Computed values

formula & symmetry & system & method & energy relative to the unstrained cell [meV/atom] & mean in-plane stress, positive in tension [GPa] \\
\hline
orthorhombic CdHgSSe & Pmm2 & biaxially strained by +1.2% in the (001) plane & vdW-DF-cx & 0.871 & 0.405 \\